First-principles data

grossite CA2, for T = 600 K | DFT (r2SCAN) | median mean free path Λ of thermal energy carriers: 14 nm | median velocity of the phonons responsible for heat conduction: 3.7 km/s | median lifetime of heat-carrying phonons: 3.6 ps
monoclinic F1 O3 Se1 Tm1 [P2₁/c], for T = 300 K | DFT (r2SCAN) | median mean free path Λ of thermal energy carriers: 26 nm | median velocity of the phonons responsible for heat conduction: 2.3 km/s | median lifetime of heat-carrying phonons: 8.8 ps
monoclinic neodymium orthophosphate, for T = 600 K | DFT (r2SCAN) | median mean free path Λ of thermal energy carriers: 9.5 nm | median velocity of the phonons responsible for heat conduction: 2.8 km/s | median lifetime of heat-carrying phonons: 3.0 ps
Ca6PtO8 [Fm-3m], at 300 K | DFT (r2SCAN) | median mean free path Λ of thermal energy carriers: 67 nm | median velocity of the phonons responsible for heat conduction: 3.4 km/s | median lifetime of heat-carrying phonons: 19 ps